DFT results

We ran HSE on WMo4C5 (P-6m2) (remark: doubtful: it includes the strain energy of another functional's geometry) and found that its energy of formation is -0.19 eV per atom. We ran r²SCAN on Cs₂Y₂MgCdSe₆ (Amm2, No. 38) and found that its energy of formation is -1.74 eV per atom. We ran r2SCAN+D4 on Cd₃ZnS₃Te (P3m1, No. 156) and found that its energy of formation is -0.74 eV per atom. We ran DFT-LDA on MoCo3Si4 (R3) and found that its energy of formation is -0.54 eV per atom.